HfTiSi2 (space group Pmn21) / PBE / electronic DOS in a window of about ±0.4 eV centered on the Fermi energy 0.348 states/eV per atom